hexagonal Sn3C2Ge (space group No. 186) was studied in optB88-vdW, where its density of electronic states g(E) within roughly 0.4 eV on either side of the Fermi level equals 0.216 states/eV per atom.
Within r²SCAN, triclinic Ta2NbWO8 (space group No. 2) is found to have a density of electronic states g(E) within roughly 0.4 eV on either side of the Fermi level of 0.398 states/eV per atom.
trigonal WMoN2 (space group No. 156) (P3m1 configuration, 12% heteroatomic pairs) was studied in revTPSS, where its density of electronic states g(E) within roughly 0.4 eV on either side of the Fermi level equals 0.370 states/eV per atom.
orthorhombic Fe4O5 (space group No. 63) was studied in LDA+U, where its density of electronic states g(E) within roughly 0.4 eV on either side of the Fermi level equals 0.239 states/eV per atom, its degree of spin polarisation around E_F equals -92.42 % and its highest spin magnetic moment among all atomic sites equals 3.805 μB.
orthorhombic Nb2CN (space group No. 47) (uniaxial strain ∥ [010]: +2.25%) was studied in PBE, where its density of electronic states g(E) within roughly 0.4 eV on either side of the Fermi level equals 0.432 states/eV per atom, its strain-induced change in total energy equals 6.718 meV per atom and its uniaxial stress (tension positive) equals 8.700 GPa.
orthorhombic HfReS2Te2 (space group No. 44) ((001) biaxial strain, ε = -1%) was studied in PBE, where its density of electronic states g(E) within roughly 0.4 eV on either side of the Fermi level equals 0.458 states/eV per atom, its strain-induced change in total energy equals 1.259 meV per atom and its mean in-plane stress (negative in compression) equals -0.876 GPa.
cubic FeNi2O4 (space group No. 227) ((001) biaxial strain, ε = +1.6%) was studied in PBE (remark: doubtful), where its density of electronic states g(E) within roughly 0.4 eV on either side of the Fermi level equals 0.818 states/eV per atom, its strain-induced change in total energy equals 1.295 meV per atom and its mean in-plane stress (negative in compression) equals 1.743 GPa.
monoclinic TaNb3Se8 (space group No. 10) was studied in r²SCAN, where its density of electronic states g(E) within roughly 0.4 eV on either side of the Fermi level equals 0.611 states/eV per atom.
tetragonal Fe8Co7Ni (space group No. 123) ((001) biaxial strain, ε = -3%) was studied in PBE, where its density of electronic states g(E) within roughly 0.4 eV on either side of the Fermi level equals 0.834 states/eV per atom, its degree of spin polarisation around E_F equals -59.67 %, its highest spin magnetic moment among all atomic sites equals 2.789 μB and its mean in-plane stress (negative in compression) equals -4.222 GPa.
cubic NiCr2Se4 (space group No. 227) (uniaxial strain ∥ [001]: -1.5%) was studied in PBE (remark: doubtful), where its density of electronic states g(E) within roughly 0.4 eV on either side of the Fermi level equals 0.547 states/eV per atom, its degree of spin polarisation around E_F equals 56.31 %, its highest spin magnetic moment among all atomic sites equals 2.775 μB, its strain-induced change in total energy equals 0.719 meV per atom and its uniaxial stress (tension positive) equals -0.792 GPa.
Within r²SCAN, tetragonal ZrTaCu2 (space group No. 99) is found to have a density of electronic states g(E) within roughly 0.4 eV on either side of the Fermi level of 0.833 states/eV per atom.
Within r²SCAN, trigonal Zr3Mo2AlN6 (space group No. 156) is found to have a density of electronic states g(E) within roughly 0.4 eV on either side of the Fermi level of 0.341 states/eV per atom.
Within SCAN, rhombohedral IrAl5 (space group No. 167) ((0001) biaxial strain, ε = +1.6%) is found to have a density of electronic states g(E) within roughly 0.4 eV on either side of the Fermi level of 0.421 states/eV per atom.
rhombohedral CoAg2Al2 (space group No. 166) (↑↓↑↓ spin stacking of (0001) planes) was studied in PBE, where its density of electronic states g(E) within roughly 0.4 eV on either side of the Fermi level equals 0.531 states/eV per atom, its highest spin magnetic moment among all atomic sites equals 0.631 μB and its energy difference ΔE relative to the calculation started from ferromagnetic (FM) order equals 6.35 meV per Co atom.
tetragonal AlIn (space group No. 123) was studied in r2SCAN+rVV10, where its density of electronic states g(E) within roughly 0.4 eV on either side of the Fermi level equals 0.407 states/eV per atom.
Within PBEsol, ZrMn4Al8 (space group I4/mmm) is found to have a density of electronic states g(E) within roughly 0.4 eV on either side of the Fermi level of 0.666 states/eV per atom.
hexagonal KCo2Zn9 (space group No. 191) (under 3 GPa) was studied in PBEsol (remark: doubtful: the cell's symmetry or starting geometry may have kept it from a lower structure), where its density of electronic states g(E) within roughly 0.4 eV on either side of the Fermi level equals 0.543 states/eV per atom.
Within PBE, trigonal Hg4Sn2S5Te (space group No. 156) (under 1 GPa) is found to have a density of electronic states g(E) within roughly 0.4 eV on either side of the Fermi level of 0.258 states/eV per atom.
monoclinic W3NbS4Te4 (space group No. 6) (biaxially strained by +2.4% in the (010) plane, cell otherwise fixed) was studied in r2SCAN+D3(BJ), where its density of electronic states g(E) within roughly 0.4 eV on either side of the Fermi level equals 0.336 states/eV per atom, its strain-induced change in total energy equals 8.321 meV per atom and its mean in-plane stress (negative in compression) equals 2.193 GPa.
orthorhombic TiSnSe4 (space group No. 74) was studied in PBE, where its density of electronic states g(E) within roughly 0.4 eV on either side of the Fermi level equals 0.366 states/eV per atom.
Cu3Ti4O12 (space group Im-3) was studied in PBEsol, where its density of electronic states g(E) within roughly 0.4 eV on either side of the Fermi level equals 0.299 states/eV per atom.
Within r2SCAN+D3(BJ)-ATM, LaRu4P12 (space group Im-3) (+1% uniaxial strain along [001]) is found to have a density of electronic states g(E) within roughly 0.4 eV on either side of the Fermi level of 0.202 states/eV per atom, a strain-induced change in total energy of 1.309 meV per atom and a uniaxial stress (tension positive) of 2.695 GPa.
Within PBEsol, cubic Sr4Sn3 (space group No. 220) (same cell size and shape as Sr4Bi3) is found to have a density of electronic states g(E) within roughly 0.4 eV on either side of the Fermi level of 1.177 states/eV per atom.
TiMo2TaS8 (space group Pmm2) was studied in LDA+U, where its density of electronic states g(E) within roughly 0.4 eV on either side of the Fermi level equals 0.422 states/eV per atom.